Relaxed structures from a DFT study of Mo(CO)4 adsorbed on Mo/Si-terminated tetragonal MoSi2(110)

They can include metastable forms and reference structures, such as a clean host or a free molecule. Learned potentials proposed many of the starting structures, and made any amorphous part.

A slab (C4Mo29O4Si56), relaxed in rev-vdW-DF2 with the first 42 atoms held:
93
Lattice="12.0174 0 0 -6.0044 10.4182 0 0 0 25" pbc="T T F"
Si 10.746 0.245 6
Mo 8.155 0.744 6
Si 5.564 1.243 6
Si 3.021 1.733 6
Mo 0.43 2.232 6
Si 9.857 2.732 6
Si 7.314 3.222 6
Mo 4.723 3.721 6
Si 2.132 4.22 6
Si -0.411 4.71 6
Mo -3.002 5.209 6
Si 6.424 5.708 6
Si 3.881 6.198 6
Mo 1.29 6.697 6
Si -1.301 7.197 6
Si -3.844 7.686 6
Mo 5.583 8.186 6
Si 2.992 8.685 6
Si 0.449 9.175 6
Mo -2.142 9.674 6
Si -4.733 10.173 6
Mo 0 0 8.274
Si 9.426 0.499 8.274
Si 6.884 0.989 8.274
Mo 4.293 1.488 8.274
Si 1.702 1.988 8.274
Si -0.841 2.477 8.274
Mo 8.585 2.977 8.274
Si 5.994 3.476 8.274
Si 3.451 3.966 8.274
Mo 0.86 4.465 8.274
Si -1.731 4.964 8.274
Si 7.744 5.454 8.274
Mo 5.153 5.953 8.274
Si 2.562 6.452 8.274
Si 0.019 6.942 8.274
Mo -2.572 7.441 8.274
Si 6.854 7.941 8.274
Si 4.312 8.431 8.274
Mo 1.721 8.93 8.274
Si -0.871 9.429 8.274
Si -3.413 9.919 8.274
Mo 8.159 0.755 10.541
Mo 0.425 2.228 10.534
Si 9.876 2.725 10.543
Mo 4.714 3.72 10.511
Mo 9.012 5.199 10.539
Mo 1.289 6.699 10.507
Mo 5.586 8.184 10.539
Mo -2.14 9.671 10.513
Si 10.739 0.249 10.595
Si 5.563 1.24 10.575
Si 3.02 1.733 10.567
Si 7.296 3.215 10.557
Si 2.132 4.223 10.56
Si -0.409 4.711 10.568
Si 6.406 5.704 10.559
Si 3.878 6.196 10.57
Si -1.296 7.193 10.57
Si -3.831 7.686 10.565
Si 2.99 8.685 10.569
Si 0.446 9.175 10.564
Si -4.736 10.184 10.57
Mo 4.291 1.483 12.72
Mo 0.873 4.482 12.712
Si 7.72 5.436 12.737
Mo 1.708 8.912 12.714
Mo 0.009 0.002 12.775
Si 1.674 1.997 12.828
Mo 8.569 2.993 12.782
Si 5.943 3.458 12.822
Si 3.459 3.962 12.813
Si -1.702 4.995 12.845
Mo 5.157 5.923 12.759
Si 2.552 6.447 12.801
Si 0.045 6.947 12.812
Mo -2.575 7.432 12.751
Si 6.866 8.004 12.781
Si 4.276 8.403 12.823
Si -0.901 9.414 12.826
Si -3.364 9.922 12.787
Si 9.397 0.487 12.876
Si 6.915 0.97 12.856
Si -0.811 2.503 12.862
C 8.306 3.816 14.567
Mo 7.246 6.786 14.913
C 6.667 8.613 14.99
O 6.314 9.764 15.073
O 8.016 4.477 15.518
C 5.664 6.416 16.094
C -3.303 7.351 16.177
O 4.715 6.255 16.74
O -2.468 7.758 16.868

A slab (C4Mo29O4Si56), relaxed in rev-vdW-DF2 with the first 42 atoms held:
93
Lattice="12.0174 0 0 -6.0044 10.4182 0 0 0 25" pbc="T T F"
Si 10.746 0.245 6
Mo 8.155 0.744 6
Si 5.564 1.243 6
Si 3.021 1.733 6
Mo 0.43 2.232 6
Si 9.857 2.732 6
Si 7.314 3.222 6
Mo 4.723 3.721 6
Si 2.132 4.22 6
Si -0.411 4.71 6
Mo -3.002 5.209 6
Si 6.424 5.708 6
Si 3.881 6.198 6
Mo 1.29 6.697 6
Si -1.301 7.197 6
Si -3.844 7.686 6
Mo 5.583 8.186 6
Si 2.992 8.685 6
Si 0.449 9.175 6
Mo -2.142 9.674 6
Si -4.733 10.173 6
Mo 0 0 8.274
Si 9.426 0.499 8.274
Si 6.884 0.989 8.274
Mo 4.293 1.488 8.274
Si 1.702 1.988 8.274
Si -0.841 2.477 8.274
Mo 8.585 2.977 8.274
Si 5.994 3.476 8.274
Si 3.451 3.966 8.274
Mo 0.86 4.465 8.274
Si -1.731 4.964 8.274
Si 7.744 5.454 8.274
Mo 5.153 5.953 8.274
Si 2.562 6.452 8.274
Si 0.019 6.942 8.274
Mo -2.572 7.441 8.274
Si 6.854 7.941 8.274
Si 4.312 8.431 8.274
Mo 1.721 8.93 8.274
Si -0.871 9.429 8.274
Si -3.413 9.919 8.274
Mo 8.164 0.762 10.533
Mo 0.43 2.239 10.539
Si 9.88 2.728 10.536
Si 7.311 3.223 10.544
Mo 4.711 3.717 10.537
Mo 9.013 5.192 10.541
Mo 1.289 6.688 10.516
Mo 5.584 8.193 10.496
Mo -2.137 9.683 10.53
Si 10.745 0.245 10.574
Si 5.572 1.234 10.555
Si 3.016 1.725 10.562
Si 2.118 4.223 10.566
Si -0.422 4.714 10.597
Si 6.421 5.725 10.584
Si 3.893 6.208 10.573
Si -1.297 7.192 10.572
Si -3.843 7.686 10.56
Si 2.997 8.691 10.552
Si 0.447 9.169 10.568
Si -4.73 10.167 10.571
Si 5.987 3.512 12.738
Mo -2.576 7.444 12.712
Mo 1.734 8.923 12.701
Mo 6.011 10.398 12.715
Si 6.893 0.912 12.822
Mo 4.321 1.45 12.836
Si 1.667 1.946 12.823
Mo 8.524 2.974 12.781
Si 3.419 3.951 12.811
Mo 0.889 4.464 12.77
Si 7.783 5.491 12.848
Mo 5.159 5.949 12.786
Si 2.552 6.489 12.77
Si 0.066 6.934 12.84
Si 6.823 7.945 12.793
Si 4.341 8.425 12.796
Si -0.894 9.377 12.844
Si -3.393 9.887 12.841
Si 9.401 0.498 12.857
Si -0.811 2.461 12.873
Si -1.768 4.964 12.883
C 7.703 2.988 14.584
C 4.341 1.414 14.846
Mo 4.662 3.703 14.941
C 2.82 4.182 15.025
O 1.651 4.48 15.086
O 6.936 3.05 15.5
C 5.01 5.395 15.947
O 4.353 1.34 16.038
O 5.157 6.404 16.508

A slab (C4Mo29O4Si56), relaxed in rev-vdW-DF2 with the first 42 atoms held:
93
Lattice="12.0174 0 0 -6.0044 10.4182 0 0 0 25" pbc="T T F"
Si 10.746 0.245 6
Mo 8.155 0.744 6
Si 5.564 1.243 6
Si 3.021 1.733 6
Mo 0.43 2.232 6
Si 9.857 2.732 6
Si 7.314 3.222 6
Mo 4.723 3.721 6
Si 2.132 4.22 6
Si -0.411 4.71 6
Mo -3.002 5.209 6
Si 6.424 5.708 6
Si 3.881 6.198 6
Mo 1.29 6.697 6
Si -1.301 7.197 6
Si -3.844 7.686 6
Mo 5.583 8.186 6
Si 2.992 8.685 6
Si 0.449 9.175 6
Mo -2.142 9.674 6
Si -4.733 10.173 6
Mo 0 0 8.274
Si 9.426 0.499 8.274
Si 6.884 0.989 8.274
Mo 4.293 1.488 8.274
Si 1.702 1.988 8.274
Si -0.841 2.477 8.274
Mo 8.585 2.977 8.274
Si 5.994 3.476 8.274
Si 3.451 3.966 8.274
Mo 0.86 4.465 8.274
Si -1.731 4.964 8.274
Si 7.744 5.454 8.274
Mo 5.153 5.953 8.274
Si 2.562 6.452 8.274
Si 0.019 6.942 8.274
Mo -2.572 7.441 8.274
Si 6.854 7.941 8.274
Si 4.312 8.431 8.274
Mo 1.721 8.93 8.274
Si -0.871 9.429 8.274
Si -3.413 9.919 8.274
Mo 8.154 0.737 10.499
Mo 0.434 2.239 10.515
Mo 4.723 3.72 10.517
Mo 1.292 6.692 10.528
Mo 5.58 8.185 10.52
Mo -2.145 9.666 10.526
Si 10.744 0.243 10.556
Si 5.566 1.244 10.559
Si 3.02 1.735 10.569
Si 9.843 2.723 10.574
Si 7.316 3.211 10.588
Si 2.143 4.217 10.579
Si -0.401 4.709 10.559
Mo -3.004 5.219 10.562
Si 6.421 5.708 10.566
Si 3.875 6.199 10.57
Si -1.295 7.203 10.556
Si -3.855 7.696 10.564
Si 2.994 8.685 10.564
Si 0.446 9.179 10.568
Si -4.73 10.173 10.57
Mo -0.005 0.007 12.71
Mo 4.297 1.479 12.713
Mo 5.143 5.957 12.712
Mo 1.725 8.952 12.711
Si 9.401 0.505 12.793
Si 6.92 1.001 12.793
Si 1.663 1.99 12.827
Si -0.826 2.44 12.776
Mo 8.593 2.977 12.777
Si 5.955 3.481 12.819
Si 3.492 3.961 12.842
Mo 0.846 4.467 12.753
Si -1.691 4.942 12.793
Si 2.524 6.473 12.846
Si 0.056 6.983 12.809
Mo -2.567 7.473 12.836
Si 6.819 7.951 12.84
Si 4.342 8.426 12.828
Si -0.879 9.467 12.829
Si -3.393 9.951 12.832
Si 7.708 5.443 12.877
C -2.521 7.521 14.828
Mo -2.841 5.221 14.981
C -0.874 4.81 15.061
O 0.257 4.461 15.18
C 7.2 5.373 15.515
O 6.11 5.366 15.909
C 9.039 3.516 16.006
O -2.492 7.496 16.026
O 8.977 2.504 16.576

A slab (C4Mo29O4Si56), relaxed in rev-vdW-DF2 with the first 42 atoms held:
93
Lattice="12.0174 0 0 -6.0044 10.4182 0 0 0 25" pbc="T T F"
Si 10.746 0.245 6
Mo 8.155 0.744 6
Si 5.564 1.243 6
Si 3.021 1.733 6
Mo 0.43 2.232 6
Si 9.857 2.732 6
Si 7.314 3.222 6
Mo 4.723 3.721 6
Si 2.132 4.22 6
Si -0.411 4.71 6
Mo -3.002 5.209 6
Si 6.424 5.708 6
Si 3.881 6.198 6
Mo 1.29 6.697 6
Si -1.301 7.197 6
Si -3.844 7.686 6
Mo 5.583 8.186 6
Si 2.992 8.685 6
Si 0.449 9.175 6
Mo -2.142 9.674 6
Si -4.733 10.173 6
Mo 0 0 8.274
Si 9.426 0.499 8.274
Si 6.884 0.989 8.274
Mo 4.293 1.488 8.274
Si 1.702 1.988 8.274
Si -0.841 2.477 8.274
Mo 8.585 2.977 8.274
Si 5.994 3.476 8.274
Si 3.451 3.966 8.274
Mo 0.86 4.465 8.274
Si -1.731 4.964 8.274
Si 7.744 5.454 8.274
Mo 5.153 5.953 8.274
Si 2.562 6.452 8.274
Si 0.019 6.942 8.274
Mo -2.572 7.441 8.274
Si 6.854 7.941 8.274
Si 4.312 8.431 8.274
Mo 1.721 8.93 8.274
Si -0.871 9.429 8.274
Si -3.413 9.919 8.274
Mo 8.155 0.751 10.518
Mo 4.725 3.721 10.527
Mo 9.01 5.205 10.524
Mo 1.288 6.688 10.526
Mo 5.583 8.176 10.499
Mo -2.142 9.676 10.51
Si 10.753 0.231 10.576
Si 5.571 1.241 10.57
Si 3.024 1.732 10.566
Mo 0.437 2.241 10.562
Si 9.847 2.734 10.559
Si 7.303 3.224 10.579
Si 2.144 4.223 10.564
Si -0.415 4.719 10.556
Si 6.427 5.709 10.571
Si 3.878 6.196 10.572
Si -1.298 7.202 10.569
Si -3.848 7.689 10.558
Si 2.993 8.681 10.555
Si 0.448 9.177 10.562
Si -4.74 10.164 10.585
Mo 4.304 1.481 12.714
Mo 8.601 2.978 12.748
Mo 5.155 5.974 12.718
Mo -2.579 7.455 12.708
Mo 1.723 8.918 12.707
Mo 12.01 0.003 12.775
Si 9.391 0.468 12.786
Si 6.926 0.979 12.841
Si -0.888 2.467 12.796
Si 5.959 3.492 12.849
Si 3.492 3.962 12.847
Mo 0.864 4.495 12.838
Si -1.749 5.013 12.806
Si 7.781 5.456 12.838
Si 2.551 6.48 12.826
Si 0.04 6.977 12.832
Si 6.824 7.953 12.801
Si 4.344 8.43 12.791
Si -0.9 9.438 12.815
Si -3.383 9.918 12.804
Si 1.73 1.966 12.877
C 0.838 4.556 14.831
Mo 0.291 2.297 14.983
C 10.329 2.652 15.073
O 9.153 2.759 15.195
C 2.185 1.712 15.513
O 3.198 1.306 15.904
C -0.209 0.657 16
O 0.798 4.547 16.028
O 5.492 10.109 16.567

A slab (C4Mo29O4Si56), relaxed in rev-vdW-DF2 with the first 42 atoms held:
93
Lattice="12.0174 0 0 -6.0044 10.4182 0 0 0 25" pbc="T T F"
Si 10.746 0.245 6
Mo 8.155 0.744 6
Si 5.564 1.243 6
Si 3.021 1.733 6
Mo 0.43 2.232 6
Si 9.857 2.732 6
Si 7.314 3.222 6
Mo 4.723 3.721 6
Si 2.132 4.22 6
Si -0.411 4.71 6
Mo -3.002 5.209 6
Si 6.424 5.708 6
Si 3.881 6.198 6
Mo 1.29 6.697 6
Si -1.301 7.197 6
Si -3.844 7.686 6
Mo 5.583 8.186 6
Si 2.992 8.685 6
Si 0.449 9.175 6
Mo -2.142 9.674 6
Si -4.733 10.173 6
Mo 0 0 8.274
Si 9.426 0.499 8.274
Si 6.884 0.989 8.274
Mo 4.293 1.488 8.274
Si 1.702 1.988 8.274
Si -0.841 2.477 8.274
Mo 8.585 2.977 8.274
Si 5.994 3.476 8.274
Si 3.451 3.966 8.274
Mo 0.86 4.465 8.274
Si -1.731 4.964 8.274
Si 7.744 5.454 8.274
Mo 5.153 5.953 8.274
Si 2.562 6.452 8.274
Si 0.019 6.942 8.274
Mo -2.572 7.441 8.274
Si 6.854 7.941 8.274
Si 4.312 8.431 8.274
Mo 1.721 8.93 8.274
Si -0.871 9.429 8.274
Si -3.413 9.919 8.274
Mo 8.153 0.767 10.541
Mo 0.433 2.237 10.532
Si 9.882 2.727 10.539
Si 7.312 3.222 10.537
Mo 4.71 3.724 10.542
Mo 9.015 5.189 10.535
Si 6.436 5.717 10.549
Mo 1.29 6.689 10.522
Mo 5.58 8.178 10.521
Mo -2.139 9.674 10.503
Si -4.734 10.17 10.548
Si 10.741 0.245 10.576
Si 5.55 1.232 10.601
Si 3.033 1.723 10.6
Si 2.12 4.223 10.561
Si -0.421 4.713 10.592
Si 3.878 6.213 10.557
Si -1.295 7.191 10.563
Si -3.845 7.685 10.561
Si 2.997 8.693 10.567
Si 0.447 9.172 10.556
Si 5.98 3.473 12.722
Mo 0.886 4.467 12.748
Mo -2.567 7.459 12.701
Mo 1.717 8.931 12.701
Mo -5.995 10.403 12.706
Si 1.647 1.968 12.805
Mo 8.523 2.991 12.784
Si 3.423 4.006 12.814
Si 7.79 5.525 12.829
Mo 5.195 5.988 12.831
Si 2.545 6.497 12.813
Si 0.064 6.936 12.849
Si 6.846 7.991 12.828
Si 4.338 8.47 12.839
Si -0.889 9.375 12.783
Si -3.404 9.875 12.76
Si 9.391 0.509 12.871
Si 6.914 0.931 12.851
Mo 4.295 1.464 12.883
Si -0.805 2.472 12.874
Si -1.757 4.986 12.876
C 7.755 3.303 14.578
C 5.233 6.045 14.82
Mo 4.701 3.778 14.941
C 2.804 4.028 15.075
O 4.076 0.75 15.168
O 1.624 4.198 15.177
C 4.365 1.911 15.336
O 7.021 3.553 15.492
O 5.23 6.013 16.018
